Simulation summary

Compound & Space group & Theory & Mean distance between the phosphorus site and the 3 closest atoms [Å] \\
\hline
Au2AgK2FrP2 & C2/m & r²SCAN & 2.421 \\
PSe2 & C2 & HSE06+D3 & 2.280 \\